According to r²SCAN+rVV10, RbAgBiCl6 (C2, no. 5) has an electrons per atom (filled shells, Bi 6p) of 1.8, an electrons per atom (filled shells, Cl 3p) of 5.5 and a band centre from the valence band top (filled shells, Cl 3p) of -1.88 eV.
At the r²SCAN shifted to the HSE06 gap + SOC level, Li4I3Br (Pmn2_1, no. 31) shows a refractive index at 589 nm (along a) of 1.82, a refractive index at 589 nm (along b) of 1.82 and a refractive index at 589 nm (along c) of 1.83.
According to r²SCAN+rVV10, MoBi2S (C2/m) has a formation energy of -0.3 eV/atom.
At the r²SCAN level, Sr2Pd4GaAs3 (P-4m2, no. 115) shows a width of hyperbolic range of 0.00 eV and a mean interband ε2 from 800 to 2500 nm of 29.
According to r²SCAN, Ca2Ir2Ga3 (C2/m) has a permittivity at 633 nm (ε1) of -4.4 and a permittivity at 633 nm (ε2) of 15.
At the r²SCAN level, FeNiGe4 (I4/mcm, no. 140) shows a permittivity at 633 nm (ε1) of 1.7 and a permittivity at 633 nm (ε2) of 27.
According to r²SCAN, Zr4IrBi2 (I4/mcm, no. 140) has a nearest neighbours (Ir–Ir) of 2.68 Å, a nearest neighbours (Zr–Ir) of 2.80 Å and a nearest neighbours (Zr–Bi) of 3.08 Å.
At the r²SCAN level, NiRhGe (Pnma, no. 62) shows a mean interband ε2 from 800 to 2500 nm of 35.